First-principles data

compound  space group  case  theory  remark  workfunction [eV]
Au3LaAs2  P-1, triclinic  (010) face, t_film = 14.1 Å  HSEsol  doubtful  4.45